TiTeSe [P3m1, #156] was studied in DFT-PBEsol, where its ω_ln equals 15.4 meV, its defect-free London length λ_L equals 78 nm, its intrinsic coherence length ξ_0 equals 2776 nm and its λ_ep⟨(ħω)²⟩ equals 132 meV².

Within r2SCAN+rVV10, GdTeI [Pmmn] is found to have a formation energy per atom of -1.6 eV per atom.

Within DFT-r2SCAN, InSb3Se6 [P21/m] is found to have a formation energy per atom of -0.4 eV per atom.

Ti5Ge [Cmmm, #65] was studied in DFT-r2SCAN, where its ρ equals 5.21 g/cm^3, its signed distance to the hull of all other phases (positive above) equals 67 meV atom⁻¹, its E_coh per atom equals 4.82 eV per atom and its total DOS at the Fermi energy equals 0.77 per eV per atom.

Within DFT-r2SCAN, a (113)-oriented surface of Ni7Fe5 [P4/mmm, #123] (remark: on (113), next to Fe and Ni) is found to have an E_ads(dissociated H2, adjacent fragments, r2SCAN) of -1.30 eV.

A (401)-oriented surface of Co5Fe2 [C2/m, #12] was studied in RPBE, where its DFT (RPBE) adsorption energy for H* equals -0.44 eV, its DFT (RPBE) adsorption energy for Cl* equals -1.26 eV and its RPBE adsorption energy difference E_ads(H) − E_ads(Cl) equals 0.82 eV.

Within DFT-r2SCAN, CaZrB2O6 [R-3, #148] is found to have a shear modulus of 59 GPa and an elastic modulus (E) of 152 GPa.

Within G0W0 with spin-orbit coupling, Sr2Hf3O8 [C2/m] is found to have a calculated E_gap of 6.8 eV.

Within r2SCAN, for its lowest face, Ta5Ge3B [P63/mcm, #193] is found to have a surface energy γ of 1.98 J m⁻² and an electron work function of 4.62 eV.

CoFeB [Fmmm, #69] was studied in DFT-r2SCAN, where its cell volume per atom equals 9 Å^3/atom.

Within r2SCAN+rVV10, SiC6As2H18Cl4 [P21/c, #14] is found to have a cell volume per atom of 11 Å^3/atom.

tapiolite-(Mn) (Ta2MnO6) was studied in DFT-r2SCAN, where its ρ equals 8.05 g/cm^3, its signed distance to the hull of all other phases (positive above) equals 8 meV atom⁻¹ and its E_coh per atom equals 6.91 eV per atom. In experiments on Ta2MnO6 (columbite, Pbcn), the density is 8.02 g/cm³ (X-ray density).

Within DFT-r2SCAN, a (211)-oriented surface of AlAuTi2 [P4/mmm, #123] is found to have a specific surface energy of 1.9 J m⁻².

Within DFT-r2SCAN, Sc6Ir7Ga16 [Fm-3m] is found to have a shear modulus of 48 GPa and an elastic modulus (E) of 130 GPa.

Within DFT-r2SCAN, Ca2AsBr [R-3m] is found to have a magnetic moment of 0.0 μB/atom.

Within DFT-r2SCAN, a (001)-oriented surface of Zr2HfO [C2/c, #15] is found to have an electron work function of 4.2 eV.

ordered Ba1.5Ca0.5Ge [Ibam, #72] was studied in r2SCAN+rVV10, where its incompressibility equals 23 GPa.

Within DFT-r2SCAN, a (11-21)-oriented surface of Co3GdB2 [P6/mmm, #191] is found to have an electron work function of 3.8 eV.

Cu2MoHf3 [Cmmm, #65] was studied in DFT-r2SCAN (remark: 57% if the elements aren't told apart), where its surface area fraction of the dominant form on the equilibrium crystal shape equals 32 %.

BaErCuS3 [Cmcm] was studied in r2SCAN+rVV10 (remark: 4f levels left out), where its calculated E_gap equals 1.4 eV.

A (10-11)-oriented surface of Ti5Si2C3 MAX phase was studied in DFT-r2SCAN, where its specific surface energy equals 2.3 J m⁻².

Within r2SCAN+rVV10, zinc-blende MgSe [F-43m] is found to have a ρ of 3.29 g/cm^3, a signed distance to the hull of all other phases (positive above) of 24 meV atom⁻¹ and an E_coh per atom of 3.71 eV per atom. Measurements on MgSe (phase not stated) find a cohesive energy of 662 kJ/mol, or 3.43 eV per atom (heats of formation). Measurements on MgSe (rock salt, Fm-3m) find a density of 4.2 g/cm³.

double perovskite OsCaBa2O6 (u: 7.5, double counting: following, kelvin: 600) was studied in r2SCAN+DMFT at 600 K with U = 7.5 eV, where its magnetic-ion character at the poorer band edge in DMFT, set to 0 if gapless or if a wide band determines the gap equals 0.00 %.

Within DFT-r2SCAN, the (110) surface of Zr2RhAu3 [P4/mmm] is found to have an electron work function of 4.2 eV.